DFT results

PBE run on ordered Cd0.5Zn0.5Te (space group R3m, No. 160), Ag at the Zn position (AgZn), 1 in 7 finished: lattice parameter a = 4.525 Å, cell parameter along the c axis = 22.30 Å, ⟨d_NN⟩ (dopant site, 4-fold coordination) = 2.805 Å, volumetric strain based on volume per atom = 0.293 %